Formula, Space group, Theory, Remark, Excess enthalpy over a mechanical mixture of Pm Ni8GeSi3 and Pm Pt8GeSi3 [meV/atom]
GeNi7PtSi3, "Pm, No. 6", DFT (LDA), doubtful: the cell and its end members may not have kept one structure, 9.693